r2SCAN-D4//ωB97X-D3(BJ) predicts that the gas-phase dissociative ionization e⁻ + LaCl2(OiPr) → LaCl(OiPr)⁺ + Cl + 2 e⁻ (remark: not checked against measurements) has a 0 K thermochemical limit for the reaction of 10.46 eV.

r2SCAN-D4//ωB97X-D3(BJ) gives e + HfClBr2 → Cl + HfBr2+ + 2e (dissociative ionization, gas phase) (remark: not checked against measurements) a 0 K thermochemical limit for the reaction of 12.64 eV.

PBE0-D3(BJ)//ωB97X-D3(BJ) gives the gas-phase dissociative ionization e⁻ + Zn(OH)(hfac) → Zn(OH)⁺ + hfac + 2 e⁻ (hfac: hexafluoroacetylacetonato) (remark: not checked against measurements) a 0 K thermochemical limit for the reaction of 12.91 eV.

r2SCAN-D4//ωB97X-D3(BJ) gives the gas-phase dissociative ionization e⁻ + SiMe3(dmae) → SiMe3 + dmae⁺ (rearranged) + 2 e⁻ (dmae: 2-dimethylaminoethoxo) (remark: not checked against measurements) a 0 K thermochemical limit for the reaction of 9.73 eV.

CCSD(T)//ωB97X-D3(BJ) predicts that the gas-phase dissociative ionization e⁻ + Mo(OEt) → Mo⁺ + OEt + 2 e⁻ (remark: not checked against measurements; a structure keeps a stray imaginary mode) has a 0 K thermochemical limit for the reaction of 10.15 eV.

r2SCAN-D4//ωB97X-D3(BJ) gives the reaction PbI4(g) + e⁻ → PbI3(g) + I⁻(g) (remark: not checked against measurements) a 0 K thermochemical limit for the reaction of -1.56 eV.

B2GP-PLYP-D3(BJ)//ωB97X-D3(BJ) predicts that the gas-phase dissociative electron attachment e⁻ + SiF4(NMe3) → SiF3(NMe3) + F⁻ (remark: not checked against measurements) has a 0 K thermochemical limit for the reaction of 3.37 eV.

r2SCAN-D4//ωB97X-D3(BJ) predicts that the gas-phase dissociative electron attachment e⁻ + Rh(EtCp)2 → Rh(EtCp)⁻ + EtCp (remark: not checked against measurements) has a 0 K thermochemical limit for the reaction of 3.09 eV.